Computed values

At the MS-B86bl level, Sr2PdAuN (space group P4/mmm, #123) shows a density of states within about 0.2 eV of the Fermi energy of 0.273 states/eV per atom.